DFT results

Crystal  Symmetry  Functional  Remark  Mixing enthalpy with respect to I4/mmm BaMg₂Sb₂ and I4/mmm BaCd₂Sb₂ [meV atom⁻¹]
Ba₂MgCd₃Sb₄  C222  SCAN  doubtful: it includes the strain energy of another functional's geometry  -6.849